[Stillinger-Weber (force field)] tetragonal STe6Zn7 (space group I-4m2, #119): arithmetic mean of the Voigt and Reuss shear moduli = 23.00 GPa, E_Hill = 61.19 GPa, C11 = 94.42 GPa, C12 = 40.58 GPa, C13 = 47.24 GPa, C33 = 80.99 GPa
[SevenNet-l3i5 (machine-learned potential)] AgTlO2 (space group R-3m), +2.4% biaxial strain in the (11-20) plane: E_strain = 9.802 meV atom⁻¹, mean in-plane stress (negative in compression) = 3.812 GPa
[DFT-HSE06] monoclinic Ag3Br6ClI2 (space group C2/m, #12): calculated lowest direct bandgap = 1.380 eV
[rSCAN] SnSi4C (space group Imm2), -3.6% biaxial strain in the (001) plane, other dimensions held: calculated band gap E_g = 0.0 eV
[HSEsol] tetragonal BiPd6Sc (space group P4/mmm, #123): N(E) within ~0.2 eV of E_F = 0.256 states/eV per atom
[PET-OMat-S (machine-learned potential)] V2RhCo (space group P4/mmm): bulk modulus = 210 GPa
[DFT-r2SCAN] orthorhombic In3Ni5 (space group Cmmm, #65), (010) plane strained biaxially by +0.8%: average volume per atom = 14 Å³/atom
[HSE06+D3] rhombohedral CCl6Ga4O (space group R3m, #160): calculated lowest direct bandgap = 3.744 eV, directionally averaged hole effective mass (harmonic mean) = 1.083 m_e
[DFT-PBEsol] cubic spinel Ga2O4Zn: average volume per atom = 10 Å³/atom
[DFT-r2SCAN] tetragonal FeLaNSn (space group P4/nmm, #129), magnetic moments reversed on every other (001) plane: N(E) within ~0.4 eV of E_F = 0.318 states/eV per atom, maximum atom-resolved spin moment = 2.711 μB, energy difference E − E(FM start) = -3.80 meV per Fe atom
[SevenNet-l3i5 (machine-learned potential)] orthorhombic Cu6TiY (space group Pmm2, #25): bulk modulus = 101 GPa
[HLE17] trigonal BePbTe4Zn2 (space group P3m1, #156): electron effective mass = 0.95 m_e